First-principles data

r2SCAN on r2SCAN+rVV10 geometries run on 2H-WS2 (P63/mmc) with Ta on 4.17% of the W sites (7.7×10²⁰ cm⁻³), bulk layered crystal, periodic array of neutral dopants, at the undoped r2SCAN+rVV10 lattice, no spin-orbit coupling (remark: the same calculation in HSE06 missed its lab check) finished: optical effective mass of holes m*_opt = 0.810 mₑ, unscreened plasma frequency = 1.14 eV
r²SCAN run on SiGe (F-43m) with Ga on 6.25% of the Si sites (1.5×10²¹ cm⁻³), ordered alloy, periodic array of neutral dopants, at the undoped r2SCAN lattice, no spin-orbit coupling (remark: the same calculation in HSE06 missed its lab check) finished: optical effective mass of holes m*_opt = 0.344 mₑ, unscreened plasma frequency = 2.42 eV
TASK on r2SCAN+rVV10 geometries run on 2H-WSe2 (P63/mmc) with a substitutional Ta_W density of 6.7×10²⁰ cm⁻³ (4.17% of the W sublattice), bulk layered compound, periodic impurities in the neutral charge state, lattice vectors from r2SCAN+rVV10 before doping, SOC off (remark: the same calculation in HSE06 missed its lab check; the sampled k-points may miss some valleys) finished: optical effective mass of holes m*_opt = 0.861 mₑ, unscreened plasma frequency = 1.04 eV
TASK on r2SCAN+rVV10 geometries run on As-doped 2H-MoSe2 (P63/mmc, 6.25% of Se sites substituted, 2.0×10²¹ cm⁻³), bulk layered compound, periodic impurities in the neutral charge state, lattice vectors from r2SCAN+rVV10 before doping, SOC off (remark: the same calculation in HSE06 missed its lab check; the sampled k-points may miss some valleys) finished: optical effective mass of holes m*_opt = 1.06 mₑ, unscreened plasma frequency = 1.62 eV
r²SCAN run on 3C-SiC (space group F-43m) with 1.56% of the Si atoms replaced by Al (7.6×10²⁰ cm⁻³), regularly spaced neutral dopants, constrained to the pristine r2SCAN cell, no SO coupling (remark: the same calculation in HSE06 missed its lab check) finished: optical effective mass of holes m*_opt = 0.759 mₑ, unscreened plasma frequency = 1.17 eV
TASK on r2SCAN geometries run on c-Si (Fd-3m) at a substitutional Al doping level of 7.7×10²⁰ cm⁻³ (atomic fraction 1.56%), regularly spaced neutral dopants, constrained to the pristine r2SCAN cell, no SO coupling (remark: the same calculation in HSE06 missed its lab check) finished: optical effective mass of holes m*_opt = 0.340 mₑ, unscreened plasma frequency = 1.77 eV